Calculated properties

Formula  Space group  Method  Remark  Enthalpy of formation [eV/atom]  experimental value
rutile VO2  P42/mnm  PBE  doubtful: it includes the strain energy of another functional's geometry  -2.34  formation enthalpy -713 kJ/mol (tetragonal)
ordered SnSe<sub>0.25</sub>S<sub>0.75</sub>  Pm-3m  PBE  -  -0.40  -